MACE-MPA-0+D3(BJ) (machine-learned potential) run on BaAl2ZrO6 (P4/mmm) finished: energy of formation = -3.07 eV/atom
PBEsol run on B-Ta2O5 (C2/c) (remark: doubtful: it includes the strain energy of another functional's geometry) finished: energy of formation = -2.90 eV/atom; vs expt.: Ta2O5 (β, orthorhombic): formation enthalpy -2045.3 kJ/mol